DFT results

Task: estimate the RPBE//rev-vdW-DF2 result for the reaction CCHCHCHC* → CCHCCHC* + H* on Ru(0001) (remark: not checked against measurements).
Answer: reaction energy (each species adsorbed separately) 0.69 eV

Q: What does RPBE//rev-vdW-DF2 give for SiI$_{3}$CH$_{3}$* dissociation to CH$_{3}$* and SiI$_{3}$* on the silicon-terminated (021) surface of C49-phase TiSi$_{2}$ (a < c < b setting) (remark: not checked against measurements; the surface itself rearranges; an adsorbate has partly split)?
A: The reaction energy (each species adsorbed separately) is -0.31 eV.

Task: estimate the optB88-vdW//r2SCAN+rVV10 result for the reaction Hf(NMe2)4 → HfC8H24N4(H)* (in which the surface's O-H bond parts, with what it took from the surface in brackets; Hf(NMe2)4 = tetrakis(dimethylamido)hafnium) at a full inhibitor layer of hexanethiol (bound by HexSH + OH* → C6H13S* + H2O; 4.2 per nm²), less one molecule per cell, on a-HfO$_{2}$ with an OH site density of 6.7 sites/nm² (1.19 nm² surface unit cell) (remark: not checked against measurements; one patch of a glass that a learned potential made; the reference layer relaxed to a lower form).
Answer: reaction energy (from the separated reactants to the adsorbed products) -1.36 eV

Task: estimate the optB88-vdW//rev-vdW-DF2 result for CCHCHCC(a) → CHCHC(a) + C2(a) on the molybdenum (321) surface (remark: not checked against measurements).
Answer: reaction energy (each species adsorbed separately) -0.28 eV

Task: estimate the rev-vdW-DF2//r2SCAN+rVV10 result for the etch step HBr(g) → Br (on 4 Cu) + H (on 2 Cu) (HBr breaking its H-Br bond) on clean (100) surface of copper (surface unit cell of 1.01 nm²) (remark: not checked against measurements).
Answer: reaction energy (from the separated reactants to the product) -1.69 eV

Task: estimate the rev-vdW-DF2 result for BOC(CF$_{3}$)(CHC(CF$_{3}$)(O))* → hfac* + B* on the Rh(211) surface (hfac: hexafluoroacetylacetonate) (remark: not checked against measurements).
Answer: reaction energy (each species adsorbed separately) 0.57 eV

Q: What does optB88-vdW//r2SCAN+rVV10 give for the reaction Si(nBu)(OH)3 → C4H11O3Si* + H* (by C-H scission; Si(nBu)(OH)3 = butyltrihydroxysilane) on clean tungsten (110) surface (1.13 nm² surface unit cell) (remark: not checked against measurements)?
A: The reaction energy (from the separated reactants to the adsorbed products, with the surface annealed) is -1.95 eV.

Task: estimate the rev-vdW-DF2//r2SCAN+rVV10 result for the reaction RuO4 → RuO3* + O* at a full inhibitor layer of 1,2,4-triazole (bound by triazole → C2H2N3* + ½ H2; 5.6 per nm²) on bare TiN(100) surface (1.78 nm² surface unit cell) (remark: not checked against measurements).
Answer: reaction energy (from the separated reactants to the adsorbed products) -0.73 eV